Calculated properties

| compound | system | theory | remark | result |
|---|---|---|---|---|
| the reaction H2* → 2 H* on Ru(10-15) precovered with 14.8 H per nm² | 1.35 nm² cell | RPBE//rev-vdW-DF2 | the layer has a lower arrangement that the search missed | energy of the transition state relative to the gas-phase reactant 0.02 eV; energy of the transition state less that on the clean surface, both relative to the gas 0.30 eV |
| elementary step (CH3)3CNH2* → CH3C(CH2)(CH3)NH2* + H* on N(CH3)2-covered Mo(110) with 3.6 preadsorbed N(CH3)2 per nm² | cell cross-section 1.12 nm^2 | RPBE//rev-vdW-DF2 | the layer rearranges into a higher form than its reference, and a lower one may exist | energy of the transition state relative to the gas-phase reactant 2.60 eV; energy of the transition state less that on the clean surface, both relative to the gas 2.10 eV |
| BH3(ads) → BH2(ads) + H(ads) on acetylacetonate-covered Rh(111) (1.9 ligands/nm²) | 1.57 nm² cell, acac: acetylacetonate | rev-vdW-DF2 | this method missed its lab check on clean surfaces' barriers; any barrier to entering the layer is left out | energy of the transition state relative to the gas-phase reactant -2.46 eV |